First-principles data

When a Ga atom (bonded to 4 O; 3.88 Å from the defect) at an O vacancy (charge +2; the missing O was bonded to 2 Ga and 1 Zn; nearest metals Ga at 2.2 Å, Zn at 2.3 Å, Ga at 2.6 Å, Zn at 3.0 Å and Ga at 3.3 Å) in amorphous InGaZnO4 with a low mass density of 5.24 g cm⁻³ is calculated with HSE06 on r2SCAN geometries (remark: such values missed their lab check; a learned potential made the glass; the structure isn't a minimum in HSE06; includes a lasting rearrangement of the glass), the ⁷¹Ga NMR quadrupolar coupling parameter C_Q is 20.4 MHz.